Simulation summary

compound	case	functional	remark	result
amorphous SiO2 with 4.1×10¹⁴ OH/cm²	reaction O-H* + O-SiH2(NHtBu)* → (O)2SiH2* + tBuNH2 (later ligand exchange; following O-H* + SiH2(NHtBu)2 → O-SiH2(NHtBu)* + tBuNH2; the grafted Si is bonded to one O of the surface), 1.45 nm² cell	RPBE//r2SCAN+rVV10	r2SCAN+rVV10 missed its lab check on barriers; may be largely strain; one patch of a glass that a learned potential made	activation barrier (from the start of the path) 0.54 eV; reverse barrier (from the adsorbed products) 0.30 eV; overall barrier (largest rise from any state to a later one, desorption included) 0.68 eV
clean Ge(001)-2x1	reaction In (second layer) + Ge (top layer) → In (top layer) + Ge (second layer) (direct exchange between the top two layers; the two bonded atoms swap places directly, with no adatom or vacancy to help), 2.56 nm² cell	rev-vdW-DF2//r2SCAN+rVV10	not checked against measurements	activation barrier (from an intermediate) 0.48 eV; reverse barrier 0.91 eV; overall barrier (largest rise from any state to a later one) 0.52 eV
H/Si(110) (1 H on each first-layer Si)	reaction Si-H* + SnCl4 → Si-SnCl3* + HCl, 1.25 nm² cell	rev-vdW-DF2//r2SCAN+rVV10	r2SCAN+rVV10 missed its lab check on barriers	activation barrier (from the adsorbed state) 1.70 eV; transition-state energy (relative to the separated reactants) 1.36 eV
amorphous Al2O3 with 7.2 OH per 100 Å² of surface	reaction GaCl3 → GaCl2* + Cl*, 1.11 nm² cell	rev-vdW-DF2//r2SCAN+rVV10	r2SCAN+rVV10 missed its lab check on barriers; a higher saddle may lie on the way; includes a surface proton's move; one patch of a glass that a learned potential made; other bonds change too; the slab has a lower form	activation barrier (from the adsorbed state) 0.40 eV
Si(001)-(2×1):H surface with SB steps of the rebonded type, bare only at the reaction site	reaction Br* + H* → HBr(g) (recombinative desorption) at the two atoms of the upper terrace's last dimer (Ge-Br and Ge-H), 4.73 nm² cell	HSE06-D3(BJ)//r2SCAN+rVV10	r2SCAN+rVV10 missed its lab check on barriers; a lower path may exist; the saddle may be that of another motion	activation barrier 2.02 eV; reverse barrier (from the adsorbed products) 0.02 eV; overall barrier (largest rise from any state to a later one, desorption included) 2.36 eV
bare W(110)	reaction Ru(EtCp)(NC4H4) → C11H12NRu* + H* (by C-H scission; Ru(EtCp)(NC4H4) = (ethylcyclopentadienyl)(pyrrolyl)ruthenium), 1.13 nm² cell	RPBE//r2SCAN+rVV10	r2SCAN+rVV10 missed its lab check on barriers; crowded by its periodic images; the adsorbed molecule has a nearly broken bond	activation barrier (from the adsorbed state) 1.22 eV
bare (111) face of copper	reaction C2H5O* + H2 → EtOH + H* at a full inhibitor layer of ethanol (bound by EtOH → C2H5O* + ½ H2; 4.7 per nm²), 1.48 nm² cell	optB88-vdW//r2SCAN+rVV10	r2SCAN+rVV10 missed its lab check on layers' densities and losses	activation barrier (from the adsorbed state) 0.57 eV; transition-state energy (relative to the separated reactants) 0.51 eV; reaction energy (from the separated reactants to the adsorbed products) -0.33 eV; reaction energy (from the separated reactants to the separated products) 0.25 eV; desorption energy of the gaseous product 0.58 eV
bare (110) face of molybdenum	reaction Si(nBu)(OH)3 → Si(nBu)(OH)2* + OH* (Si(nBu)(OH)3 = butyltrihydroxysilane), 1.12 nm² cell	optB88-vdW//r2SCAN+rVV10	r2SCAN+rVV10 missed its lab check on barriers	activation barrier (from the adsorbed state) 0.16 eV; transition-state energy (relative to the separated reactants) -1.59 eV
amorphous HfO2 with 6.7 OH per nm²	reaction OH* + FC6H4NH2 → C6H5FN* + H2O, 1.19 nm² cell	r2SCAN+rVV10	this method missed its lab check on barriers; a lower path may exist; one patch of a glass that a learned potential made	activation barrier (from the adsorbed state) 1.06 eV; transition-state energy (relative to the separated reactants) -0.36 eV
clean TiN(100)	reaction InCp → C5H4In* + H* (by C-H scission, on the surface's metal atoms; InCp = (cyclopentadienyl)indium), 1.16 nm² cell	r2SCAN+rVV10	this method missed its lab check on barriers; its electronic state is in doubt	activation barrier (from the adsorbed state) 1.52 eV; transition-state energy (relative to the separated reactants) 0.74 eV
AlN(0001) with 0.75 ML NH2 and 0.25 ML NH3 on the surface Al atoms, after the reaction N-H* + MoCl5 → N-MoCl4* + HCl	reaction MoCl4* + H2 → MoHCl3* + HCl, 1.00 nm² cell	HSE06-D3(BJ)//r2SCAN+rVV10	not checked against measurements; the polar slab has an unscreened field; the precursor's own reaction is doubtful	activation barrier (from the adsorbed state) 1.31 eV; transition-state energy (relative to the separated reactants) 1.29 eV; reaction energy (from the separated reactants to the adsorbed products) 0.52 eV; reaction energy (from the separated reactants to the separated products) 0.93 eV; desorption energy of the gaseous product 0.41 eV
amorphous InGaZnO4 with 6.9×10¹⁴ OH/cm²	reaction O-H* + O-SiCl3* → (O)2SiCl2* + HCl (later ligand exchange; following O-H* + SiCl4 → O-SiCl3* + HCl; the grafted Si is bonded to one O of the surface), 1.16 nm² cell	r2SCAN+rVV10	this method missed its lab check on barriers; may be largely strain; one patch of a glass that a learned potential made	activation barrier 0.50 eV; reverse barrier (from the adsorbed products) 0.82 eV